Q: What does DD-r2SCAN give for Ti on Al's site in zinc-blende AlAs (F-43m) (net spin 1 μB at charge 0 and 2 μB at charge -1) (remark: such values missed their lab check)?
A: The PL FWHM (0 K, electron capture, initial charge 0) is 0.15 eV and the FWHM at 0 K of the luminescence from hole capture by a centre of charge -1 is 0.15 eV.

Task: estimate the HISS result for substitutional Cl on the S site in tungstenite (WS2) (P63/mmc) (net spin 0 μB at charge +1 and 1 μB at charge 0) (remark: such values missed their lab check).
Answer: FWHM at 0 K of the luminescence from hole capture by a centre of charge 0 0.23 eV

Task: estimate the r²SCAN result for interstitial C in C (Fd-3m) (net spin 1 μB at charge -1 and 0 μB at charge -2, in a metastable form at charge -1) (remark: one charge would lose its carrier to a band; such values missed their lab check).
Answer: FWHM at 0 K of the luminescence from hole capture by a centre of charge -2 0.19 eV

Task: estimate the HSE06 result for Ge on Si's site next to Ge on Si's site in beta-Si3N4 (P63/m) (net spin 1 μB at charge -1 and 0 μB at charge -2, in a metastable form at charge -2) (remark: one charge is never the lowest (negative U); such values missed their lab check).
Answer: FWHM at 0 K of the luminescence from hole capture by a centre of charge -2 0.65 eV